Computed values

With AFQMC, we obtain for zinc-blende SiSn a bulk modulus of 73 GPa.
With MACE-MPA-0 (machine-learned potential), we obtain for CoNb2Ni3 (R-3m, no. 166) a bulk modulus of 220 GPa.
Calculations on AgLaMo2O8 (I-4, no. 82) with SevenNet-l3i5 (machine-learned potential) yield a bulk modulus of 68 GPa.
With rVV10, we obtain for Br6Na2Ru (R-3, no. 148) a bulk modulus of 20 GPa.
Calculations on InNi2Sb (P-6m2, no. 187) with GGA-PBEsol yield a bulk modulus of 125 GPa.
With HSE06 hybrid DFT, we obtain for AuMgPtRh (Pmmm, no. 47) a bulk modulus of 169 GPa.
With PET-MAD-S 1.6 (machine-learned potential), we obtain for RbNaBe2P2 (P4mm) a bulk modulus of 28 GPa.
With PET-OMAD-S (machine-learned potential), we obtain for AlTaTiW (F-43m, no. 216) a bulk modulus of 175 GPa.
Calculations on BeCd2MgSe4 (Pm, no. 6) with PET-MAD-S 1.6 (machine-learned potential) yield a bulk modulus of 52 GPa.
With GGA-PBEsol, we obtain for As3Cd2KMg2 (R-3m, no. 166) a bulk modulus of 38 GPa.
Calculations on Co4Lu3Y (Cm, no. 8) with GGA-PBEsol yield a bulk modulus of 87 GPa.
Calculations on Al4MgNb (F-43m, no. 216) with GGA-PBEsol yield a bulk modulus of 105 GPa.
With MACE-MPA-0 (machine-learned potential), we obtain for Al2AsIn2PSb2 (Pmm2, no. 25) a bulk modulus of 55 GPa.
With MACE-MPA-0+D3(BJ) (machine-learned potential), we obtain for LaAuOS (Cmme) a bulk modulus of 85 GPa.
Calculations on Zn2Al3InO8 (R-3m) with SevenNet-0 (machine-learned potential) yield a bulk modulus of 168 GPa.
Calculations on CuTi2W (Fm-3m, no. 225) with EAM (force field) yield a bulk modulus of 151 GPa.
With PET-OMat-S (machine-learned potential), we obtain for Cu2InSb2Sn (R3m, no. 160) (remark: doubtful: it relaxed to a cell whose proportions differ from the given one's by over 8%) a bulk modulus of 65 GPa.
With GGA-PBEsol, we obtain for Cu3Mg2Ni (R-3m, no. 166) a bulk modulus of 113 GPa.
Calculations on V3Mo3N4 (P4mm) with PET-OMat-S (machine-learned potential) yield a bulk modulus of 278 GPa.
With GGA-PBEsol, we obtain for HfN2Ti2 (Immm, no. 71) a bulk modulus of 214 GPa.
Calculations on Cd3HgS3Te (P3m1) with Stillinger-Weber (force field) yield a bulk modulus of 57 GPa.
With GGA-PBEsol, we obtain for C6CrSi2W3 (P3m1, no. 156) a bulk modulus of 216 GPa.
Calculations on AlAuC2V4 (P-6m2, no. 187) with GGA-PBEsol yield a bulk modulus of 201 GPa.
With GGA-PBEsol, we obtain for FeNb2NiSn2 (I-42d, no. 122) a bulk modulus of 167 GPa.
Calculations on Be2HF3 (C2) with SevenNet-l3i5 (machine-learned potential) yield a bulk modulus of 28 GPa.
Calculations on Cu4Lu4O4SSe3 (P4mm, no. 99) with PET-OMAD-S (machine-learned potential) (remark: doubtful: it relaxed to a cell whose proportions differ from the given one's by over 8%) yield a bulk modulus of 84 GPa.
With GGA-PBEsol, we obtain for C2CrNb (Pmm2, no. 25) a bulk modulus of 308 GPa.
Calculations on Nb3Ru (P4/mmm) with GGA-PBEsol yield a bulk modulus of 222 GPa.
With PET-OMAD-S (machine-learned potential), we obtain for Cs2MgS4Si (I-42m, no. 121) a bulk modulus of 25 GPa.
Calculations on Fe6AlGe (P4/mmm) with GGA-PBEsol yield a bulk modulus of 200 GPa.
Calculations on AgNi2Ru3 (P3m1, no. 156) with GGA-PBEsol yield a bulk modulus of 238 GPa.
With PET-OMat-S (machine-learned potential), we obtain for B2Ga2Al3P7 (R3m) a bulk modulus of 92 GPa.